LaPdSi (No. 109), (110) facet, 12.0 Å thick layer by DFT-HSE06 => D(E) averaged from about 0.2 eV below to about 0.2 eV above E_F 0.344 states/eV per atom
Ir₃Pt (No. 123) by DFT (LDA) => D(E) averaged from about 0.2 eV below to about 0.2 eV above E_F 1.044 states/eV per atom, mean Fermi speed 5.003 10⁵ m/s
Mg₃IrCu₂ (No. 164), (101̄0) facet, 7.6 Å thick layer by DFT-HSE06 (remark: doubtful) => D(E) averaged from about 0.2 eV below to about 0.2 eV above E_F 0.260 states/eV per atom
CaNiGe (No. 129), (100) facet, 10.3 Å thick layer by DFT-HSE06 => D(E) averaged from about 0.2 eV below to about 0.2 eV above E_F 0.538 states/eV per atom
Ca₃ZnAl₃Ge₂ (No. 189), (101̄0) facet, 6.0 Å thick layer by DFT-PBEsol => D(E) averaged from about 0.2 eV below to about 0.2 eV above E_F 0.881 states/eV per atom
Se (Cmcm), (001) surface, 11.3 Å film by DFT-HSE06 (remark: doubtful) => D(E) averaged from about 0.2 eV below to about 0.2 eV above E_F 0.196 states/eV per atom
Ti₃Ge (No. 63) by MVS => D(E) averaged from about 0.2 eV below to about 0.2 eV above E_F 0.649 states/eV per atom
MnFe₂PtNi₂ (No. 99), (110) facet, 3.7 Å thick layer by N12 (remark: not the ground state) => D(E) averaged from about 0.2 eV below to about 0.2 eV above E_F 1.019 states/eV per atom, highest spin moment of any atom 3.732 Bohr magnetons